DFT results

| Formula | Case | Theory | Remark | Result |
|---|---|---|---|---|
| amorphous multicomponent oxide with In, Ga and Zn cations in a mole ratio of 2:1:1 | O atom (bonded to 1 In, 1 Ga and 1 Zn at 1.83 to 2.08 Å) (the higher in coupling of 2 such), pristine, quenched model 5 | r2SCAN with semicore states | such values missed their lab check; a learned potential made the glass | oxygen-17 quadrupolar coupling C_Q 5.33 MHz |
| low-density amorphous InGaZnO4 (5.53 g/cm³) | O atom (bonded to 1 In and 2 Ga; 3.73 Å from the defect) at interstitial H (charge -1; as a hydroxyl; nearest metals Zn at 2.5 Å, Zn at 2.5 Å, In at 2.6 Å, Ga at 2.7 Å and Ga at 2.9 Å) | LAK on r2SCAN geometries | such values missed their lab check; a learned potential made the glass; metals trap two of the electrons, and in HSE06 such forms are almost never as stable as charge +1 | oxygen-17 quadrupolar coupling C_Q 4.45 MHz |
| amorphous oxide of In and Zn in the atomic ratio 1:5 | O atom (bonded to 4 Zn at 1.86 to 2.05 Å), pristine, quenched model 2 | HSE06 on r2SCAN geometries | such values missed their lab check; a learned potential made the glass | oxygen-17 quadrupolar coupling C_Q -2.83 MHz |
| amorphous multicomponent oxide with In, Ga and Zn cations in a mole ratio of 3:1:2 | O atom (bonded to 2 In and 1 Zn; 2.78 Å from the defect) at interstitial H (charge -1; as H on metal; nearest metals Zn at 1.8 Å, In at 1.9 Å, Zn at 2.5 Å, In at 2.7 Å and Ga at 3.3 Å) | r2SCAN | such values missed their lab check; a learned potential made the glass; usually not the lowest form at this charge; includes a lasting rearrangement of the glass | oxygen-17 quadrupolar coupling C_Q 4.31 MHz; quadrupolar asymmetry parameter ηQ 0.33 |
| amorphous oxide of In and Ga in the atomic ratio 3:1 | O atom (bonded to 3 In and 1 Ga; 3.98 Å from the defect) at interstitial H (charge -1; as H on metal; nearest metals In at 1.9 Å, In at 2.0 Å, Ga at 3.0 Å, In at 3.1 Å and In at 3.4 Å) | LAK on r2SCAN geometries | such values missed their lab check; a learned potential made the glass; usually not the lowest form at this charge; includes a lasting rearrangement of the glass | oxygen-17 quadrupolar coupling C_Q -2.43 MHz |
| amorphous oxide of In and Ga in the atomic ratio 1:1 | O atom (bonded to 2 In and 2 Ga; 3.84 Å from the defect) at interstitial H (charge -1; as a hydroxyl; nearest metals Ga at 2.4 Å, Ga at 2.5 Å, Ga at 2.5 Å, Ga at 2.8 Å and In at 2.9 Å) | LAK on r2SCAN geometries | such values missed their lab check; a learned potential made the glass; it may ionize in a larger cell; metals trap two of the electrons, and in HSE06 such forms are almost never as stable as charge +1; includes a lasting rearrangement of the glass; the sign means little, as η is near 1 | oxygen-17 quadrupolar coupling C_Q 2.99 MHz |
| amorphous In-Ga-Zn oxide (In:Ga:Zn = 1:4:1) | O atom (bonded to 2 In, 1 Ga and 1 Zn at 2.03 to 2.21 Å), defect-free, quenched sample 2 | LAK on r2SCAN geometries | such values missed their lab check; a learned potential made the glass | oxygen-17 quadrupolar coupling C_Q -3.38 MHz |
| amorphous In-Ga-Zn oxide (In:Ga:Zn = 2:1:2) | O atom (bonded to 3 In and 1 Zn; 2.45 Å from the defect) at an O vacancy (charge 0; the missing O was bonded to 2 In and 2 Zn; nearest metals In at 2.0 Å, In at 2.2 Å, Zn at 2.6 Å, Zn at 3.1 Å and In at 3.7 Å) | LAK on r2SCAN geometries | such values missed their lab check; a learned potential made the glass; it may ionize in a larger cell | oxygen-17 quadrupolar coupling C_Q 1.56 MHz |
| amorphous oxide of Ga and Zn in the atomic ratio 2:1 | O atom (bonded to 2 Ga and 1 Zn; 3.57 Å from the defect) at interstitial H (charge -1; as a hydroxyl; nearest metals Ga at 2.5 Å, Ga at 2.5 Å, Zn at 2.6 Å, Zn at 2.7 Å and Ga at 3.1 Å) | HSE06 on r2SCAN geometries | such values missed their lab check; a learned potential made the glass; metals trap two of the electrons, and in HSE06 such forms are almost never as stable as charge +1; includes a lasting rearrangement of the glass | oxygen-17 quadrupolar coupling C_Q 4.89 MHz |
| amorphous oxide of In and Zn in the atomic ratio 1:2 | O atom (bonded to 1 In and 3 Zn; 3.58 Å from the defect) at an O vacancy (charge 0; the missing O was bonded to 1 In and 3 Zn; nearest metals In at 1.3 Å, Zn at 1.7 Å, Zn at 2.4 Å, Zn at 2.6 Å and Zn at 3.5 Å) | HSE06 on r2SCAN geometries | such values missed their lab check; a learned potential made the glass | oxygen-17 quadrupolar coupling C_Q 2.60 MHz |
| amorphous multicomponent oxide with In, Ga and Zn cations in a mole ratio of 1:1:2 | O atom (bonded to 1 In and 2 Zn; 3.62 Å from the defect) at an O vacancy holding one H (charge -1; as H on metal; the missing O was bonded to 1 In, 1 Ga and 2 Zn; nearest metals In at 1.7 Å, In at 2.1 Å, Zn at 2.2 Å, Ga at 2.7 Å and Zn at 3.2 Å) | HSE06 on r2SCAN geometries | such values missed their lab check; a learned potential made the glass; metals trap two of the electrons, and in HSE06 such forms are almost never as stable as charge +1; includes a lasting rearrangement of the glass | oxygen-17 quadrupolar coupling C_Q 5.12 MHz |
| amorphous multicomponent oxide with In, Ga and Zn cations in a mole ratio of 4:1:1 | O atom (bonded to 4 In; 2.31 Å from the defect) at interstitial H (charge +1; as a hydroxyl; nearest metals In at 2.5 Å, In at 2.6 Å, In at 2.8 Å, Ga at 3.1 Å and In at 3.1 Å) | LAK on r2SCAN geometries | such values missed their lab check; a learned potential made the glass | oxygen-17 quadrupolar coupling C_Q 1.59 MHz |
| amorphous In-Ga-Zn oxide (In:Ga:Zn = 10:1:1) | O atom (bonded to 2 In and 1 Ga at 1.92 to 2.23 Å), defect-free, quenched sample 3 | HSE06 on r2SCAN geometries | such values missed their lab check; a learned potential made the glass | oxygen-17 quadrupolar coupling C_Q 5.29 MHz |
| amorphous In-Ga-Zn oxide (In:Ga:Zn = 5:1:6) | O atom (bonded to 2 In and 2 Zn; 3.02 Å from the defect) at an O vacancy (charge 0; the missing O was bonded to 3 In and 1 Zn; nearest metals In at 1.5 Å, Zn at 1.8 Å, In at 2.3 Å, In at 2.9 Å and Zn at 3.3 Å) | LAK on r2SCAN geometries | such values missed their lab check; a learned potential made the glass | oxygen-17 quadrupolar coupling C_Q 3.47 MHz |
| amorphous In2O3 | O atom (bonded to 4 In at 2.10 to 2.30 Å), defect-free, quenched sample 4 | LAK on r2SCAN geometries | such values missed their lab check; a learned potential made the glass | oxygen-17 quadrupolar coupling C_Q 2.02 MHz |
| amorphous multicomponent oxide with In, Ga and Zn cations in a mole ratio of 4:2:3 | O atom (bonded to 1 Ga and 3 Zn; 3.40 Å from the defect) at an O vacancy holding one H (charge -1; as H on metal; the missing O was bonded to 3 In; nearest metals In at 1.4 Å, In at 2.1 Å, In at 2.3 Å, Zn at 2.9 Å and Zn at 3.3 Å) | HSE06 on r2SCAN geometries | such values missed their lab check; a learned potential made the glass; it may ionize in a larger cell; metals trap two of the electrons, and in HSE06 such forms are almost never as stable as charge +1 | oxygen-17 quadrupolar coupling C_Q -3.95 MHz |
| amorphous multicomponent oxide with In, Ga and Zn cations in a mole ratio of 3:1:1 | O atom (bonded to 2 In and 2 Zn; 3.72 Å from the defect) at an O vacancy holding two H (charge +2; as one H on metal and a hydroxyl; the missing O was bonded to 2 In and 2 Zn; nearest metals In at 2.0 Å, Zn at 2.2 Å, In at 2.4 Å, Zn at 2.7 Å and Zn at 3.1 Å) | HSE06 on r2SCAN geometries | such values missed their lab check; a learned potential made the glass; the sign means little, as η is near 1 | oxygen-17 quadrupolar coupling C_Q 2.80 MHz |
| amorphous In-Ga-Zn oxide (In:Ga:Zn = 1:2:1) | O atom (bonded to 2 In and 1 Ga at 1.82 to 2.10 Å), defect-free, quenched sample 2 | LAK on r2SCAN geometries | such values missed their lab check; a learned potential made the glass | oxygen-17 quadrupolar coupling C_Q 5.04 MHz |
| amorphous oxide of In and Ga in the atomic ratio 1:5 | O atom (bonded to 3 Ga; 3.90 Å from the defect) at an O vacancy (charge +2; the missing O was bonded to 3 Ga; nearest metals Ga at 1.7 Å, Ga at 2.1 Å, Ga at 2.2 Å, Ga at 2.4 Å and Ga at 3.2 Å) | LAK on r2SCAN geometries | such values missed their lab check; a learned potential made the glass | oxygen-17 quadrupolar coupling C_Q 4.78 MHz |
| amorphous oxide of In and Zn in the atomic ratio 1:1 | O atom (neighbours Zn at 1.97 Å (which has 3 O), In at 2.24 Å (5 O), In at 2.28 Å (6 O), In at 2.31 Å (5 O); 2.75 Å from the defect) at an O vacancy holding one H (charge +1; as H on metal; the missing O was bonded to 2 In and 1 Zn; nearest metals Zn at 1.9 Å, In at 1.9 Å, In at 2.1 Å, Zn at 3.4 Å and Zn at 3.5 Å) | r2SCAN | such values missed their lab check; a learned potential made the glass | oxygen-17 quadrupolar coupling C_Q 4.65 MHz; quadrupolar asymmetry parameter ηQ 0.32 |
| amorphous In-Ga-Zn oxide (In:Ga:Zn = 1:3:2) | O atom (bonded to 2 Ga and 1 Zn at 1.83 to 2.02 Å) (the higher in coupling of 2 such), defect-free, quenched sample 5 | LAK on r2SCAN geometries | such values missed their lab check; a learned potential made the glass | oxygen-17 quadrupolar coupling C_Q 5.67 MHz |
| amorphous oxide of Ga and Zn in the atomic ratio 1:1 | O atom (bonded to 1 Ga and 3 Zn at 1.89 to 2.08 Å), pristine, quenched model 1 | r2SCAN | such values missed their lab check; a learned potential made the glass; the sign means little, as η is near 1 | oxygen-17 quadrupolar coupling C_Q -3.10 MHz; quadrupolar asymmetry parameter ηQ 0.99 |
| amorphous oxide of In and Zn in the atomic ratio 1:3 | O atom (bonded to 4 Zn at 1.94 to 2.32 Å), pristine, quenched model 4 | HSE06 on r2SCAN geometries | such values missed their lab check; a learned potential made the glass | oxygen-17 quadrupolar coupling C_Q -2.17 MHz |
| amorphous In-Ga-Zn oxide (In:Ga:Zn = 5:1:3) | O atom (bonded to 2 In and 2 Zn; to 1 In and 2 Zn without the defect; 3.98 Å from the defect) at interstitial H (charge +1; as a hydroxyl; nearest metals In at 2.5 Å, In at 2.6 Å, In at 2.7 Å, In at 2.7 Å and In at 3.0 Å) | LAK on r2SCAN geometries | such values missed their lab check; a learned potential made the glass | oxygen-17 quadrupolar coupling C_Q -3.81 MHz |
| Ga2O3 (amorphous) | O atom (bonded to 3 Ga; 3.29 Å from the defect) (the lower in coupling of 2 such) at interstitial H (charge -1; as a hydroxyl; nearest metals Ga at 2.2 Å, Ga at 2.7 Å, Ga at 3.0 Å, Ga at 3.2 Å and Ga at 3.3 Å) | HSE06 on r2SCAN geometries | such values missed their lab check; a learned potential made the glass; metals trap two of the electrons, and in HSE06 such forms are almost never as stable as charge +1; includes a lasting rearrangement of the glass | oxygen-17 quadrupolar coupling C_Q 6.18 MHz |